* Zr<sub>5</sub>Rh<sub>2</sub>Pt in Fmmm, point defect Va<sub>Rh</sub><sup>0</sup>, 32-atom supercell, referenced to the pure elements: HSE06 (remark: doubtful: it includes the strain energy of another functional's geometry) E<sub>f</sub> 2.4 eV
* Rh<sub>3</sub>Ni<sub>2</sub> in I4/mmm, point defect Va<sub>Rh</sub><sup>0</sup> (next to 4 Ni and 8 Rh), 25-atom host supercell, Ni-rich regime: MACE-MPA-0 (machine-learned potential) E<sub>f</sub> 1.6 eV
* LaCoGa6 in P4/mmm, neutral La-on-Co antisite, 32-atom cell, from the pure elements: r²SCAN+rVV10 E<sub>f</sub> 3.5 eV
* hexagonal indium nitride, point defect Nb<sub>In</sub>, 1-in-18 replacement: HSE06 calculated widest DOS gap near the Fermi level E<sub>F</sub> 0.749 eV, calculated HOMO-LUMO gap 0.000 eV [experimental value: undoped InN (wurtzite, P63mc): band gap = 0.69 eV (0 K)]